Calculated properties

crystal  system  method  ¹⁷O principal hyperfine coupling constant (smallest in magnitude) [MHz]  ¹⁷O HFC principal value Aii (second largest in magnitude) [MHz]  largest-magnitude principal value of the ¹⁷O hyperfine tensor [MHz]  core correction A1c to the ¹⁷O Fermi-contact hyperfine coupling [MHz]
α-quartz germanium(IV) oxide  defect pair of an O vacancy defect and a Ge vacancy defect, charge +1, spin 1/2, about C1 symmetry, nucleus: O with 2 Ge at 1.74 to 1.75 Å, 2.87 Å from the atom with the most spin  HSE06  -8.44  -8.49  -16.4  1.75